Q: What does r2SCAN meta-GGA give for F on O's site in ZnInGaO4 [R3m] (ordered model, (1 Ga + 3 Zn)-coordinated O site, charge +1)?
A: The d(F–Zn) for the 3 closest Zn atoms is 2.13 angstrom, the spring constant along the F–Zn axis for each of the 3 nearest Zn atoms is 1.4 eV/Å², the shortest F–Ga interatomic distance is 2.40 angstrom and the k_stretch(F–Ga) for the nearest Ga is -1.4 eV/Å².